Simulation summary

Q: What does r2SCAN give for Co2As (space group Amm2)?
A: The mean Bader basin volume (Co) is 10.7 Å³ and the mean Bader basin volume (As) is 14.8 Å³.

Task: estimate the r2SCAN result for SrAg2O4 (space group I41/a).
Answer: mean Bader basin volume (Ag) 14.1 Å³, mean Bader basin volume (Sr) 16.2 Å³ and mean Bader basin volume (O) 12.9 Å³

Q: What does r2SCAN+rVV10 give for C26H6F10N2 (space group P-1, triclinic)?
A: The mean Bader basin volume (C) is 9.6 Å³, the mean Bader basin volume (H) is 6.6 Å³, the mean Bader basin volume (N) is 15.1 Å³ and the mean Bader basin volume (F) is 15.2 Å³.

Q: What does r2SCAN give for Ni3Pt4In (space group Pmma, orthorhombic)?
A: The mean Bader basin volume (Ni) is 10.5 Å³, the mean Bader basin volume (Pt) is 17.5 Å³ and the mean Bader basin volume (In) is 12.7 Å³.

Q: What does r2SCAN give for PdAuGe2 (space group P21/m)?
A: The mean Bader basin volume (Pd) is 17.1 Å³, the mean Bader basin volume (Au) is 20.9 Å³ and the mean Bader basin volume (Ge) is 16.0 Å³.

Task: estimate the r2SCAN result for HfRuAl (space group Cmcm, orthorhombic).
Answer: mean Bader basin volume (Hf) 14.4 Å³, mean Bader basin volume (Ru) 27.3 Å³ and mean Bader basin volume (Al) 8.8 Å³

Q: What does r2SCAN give for FeCuSb2 (space group P-3m1, trigonal)?
A: The mean Bader basin volume (Fe) is 12.9 Å³, the mean Bader basin volume (Cu) is 14.0 Å³ and the mean Bader basin volume (Sb) is 25.2 Å³.

Q: What does r2SCAN+rVV10 give for RbTlTcBr6 (space group C2/c)?
A: The mean Bader basin volume (Rb) is 29.2 Å³, the mean Bader basin volume (Tl) is 34.4 Å³, the mean Bader basin volume (Tc) is 13.9 Å³ and the mean Bader basin volume (Br) is 38.5 Å³.

Q: What does r2SCAN give for Zr4BiAs2P (space group P-6m2, hexagonal)?
A: The mean Bader basin volume (Zr) is 14.9 Å³, the mean Bader basin volume (Bi) is 33.3 Å³, the mean Bader basin volume (As) is 25.9 Å³ and the mean Bader basin volume (P) is 26.0 Å³.

Q: What does r2SCAN give for EuV2O6 (space group C2/m)?
A: The mean Bader basin volume (Eu) is 16.5 Å³, the mean Bader basin volume (V) is 7.3 Å³ and the mean Bader basin volume (O) is 16.5 Å³.

Task: estimate the r2SCAN result for MgRuSbO6 (space group P42nm, tetragonal).
Answer: mean Bader basin volume (Mg) 4.5 Å³, mean Bader basin volume (Ru) 9.8 Å³, mean Bader basin volume (Sb) 9.0 Å³ and mean Bader basin volume (O) 12.6 Å³

Q: What does r2SCAN give for SrHfTaIr2 (space group I-4m2, tetragonal)?
A: The mean Bader basin volume (Sr) is 18.1 Å³, the mean Bader basin volume (Hf) is 14.9 Å³, the mean Bader basin volume (Ta) is 17.3 Å³ and the mean Bader basin volume (Ir) is 29.5 Å³.